compound; space group; case; method; remark; result
CoRu6; R-3m; -; MACE-MPA-0 (machine-learned potential); without LO-TO splitting; highest-frequency Γ mode without LO–TO splitting 212 1/cm
Am (americium); I4/mmm; -; PBEsol; -; net magnetization 0.00 μB per atom
CrFe5Cu2; I4/mmm; -; PBEsol; doubtful; "S-wave velocity of the polycrystalline material 3.408 km s⁻¹; elastic Debye temperature θD 511.2 K"
Zn4NiMnGa2; P4/mmm; -; PBEsol; not the ground state; enthalpy of formation 0.06 eV per atom
C7H8S; P21; at 6 GPa; DD-r²SCANH; -; computed minimum direct energy gap 5.587 eV
Ta2Ag9Ni; I4/mmm; ordered, space group I4/mmm, 67% unlike pairs; r²SCAN+rVV10; doubtful: it includes the strain energy of another functional's geometry; enthalpy of formation 0.54 eV per atom
RuPtPdCu; F-43m; -; PBEsol; -; enthalpy of formation 0.27 eV per atom
AcAgTeO6; P312; -; mBEEF; doubtful: a missing or small moment may come from starting with too little spin, or none; mean density of states in a window of roughly ±0.2 eV centred on EF 0.910 states/eV per atom